DFT results

DFT (PBEsol) predicts that a S$_{\mathrm{O}}$ center in rutile stannic oxide (P4$_2$/mnm, tetragonal) (charge state q = 0) has a distance from S to Sn (the nearest Sn) of 2.33 Å, a stretching force constant between S and Sn (the nearest Sn) of 12.3 eV/Å², a distance from S to Sn (the 2nd to 3rd nearest Sn) of 2.36 Å, a stretching force constant between S and Sn (the 2nd to 3rd nearest Sn) of 11.1 eV/Å², a distance from S to O (the nearest O) of 2.84 Å and a stretching force constant between S and O (the nearest O) of 3.4 eV/Å².